DFT results

formula & space group & method & formation energy [eV per atom] \\
\hline
LaBS$_{3}$ & P2$_{1}$ & r²SCANh & -1.56 \\